{"formula": "Ni₃GeSi₂", "case": "slab cut parallel to the (001) plane, t_film ≈ 8 Å, surface ∥ parent {101}_tet, Co replacing the outermost Ni", "xc": "DFT-PBEsol", "calculated bandgap energy [eV]": 0.00}
{"formula": "CoCuSnBi", "sg": "P3m1, No. 156", "xc": "HSE12", "calculated bandgap energy [eV]": 0.00}
{"formula": "NbCo2Cu", "sg": "Fm-3m", "xc": "DFT-HSE06", "calculated bandgap energy [eV]": 0.00}
{"formula": "Co₅Si(110) surface", "sg": "P4/mmm, No. 123", "case": "3.6 Å thin film", "xc": "PBEsol+DMFT", "calculated bandgap energy [eV]": 0.00}
{"formula": "Ga2SnI6", "sg": "R3", "case": "sheet, 4 layers", "xc": "MS0", "calculated bandgap energy [eV]": 2.27}
{"formula": "PdZrWSe₆", "sg": "Cm, No. 8", "xc": "HSE06+D3(BJ)", "calculated bandgap energy [eV]": 0.00}
{"formula": "ordered LaAs₀.₅Sb₀.₅(110) surface", "sg": "P4/mmm, No. 123", "case": "12.6 Å thin film", "xc": "r2SCAN+D3(BJ)-ATM", "calculated bandgap energy [eV]": 0.00}
{"formula": "HfSnO₄(010) surface", "sg": "P2/c, No. 13", "case": "11.5 Å thin film", "xc": "HISS", "calculated bandgap energy [eV]": 5.47}